Pd5CdAs (space group P4/mmm), Si substituting for As, 1 in 4; DFT-PBE; substitutional energy -0.61 eV
germanium monoselenide, S substitutional on Se in a sheet, 1 in every 18 substituted; PET-OMat-S (machine-learned potential); substitutional energy -0.04 eV
WSSe, I substitutional on Se in a sheet, 1 in every 12 substituted; DFT-PBEsol (remark: doubtful); substitutional energy 2.07 eV
2H-SnS2 (space group P-3m1), P substituting for S, under +1.6% of biaxial strain in the (0001) plane, 1 in 18; PET-MAD-S 1.6+D3(BJ) (machine-learned potential); substitutional energy 2.33 eV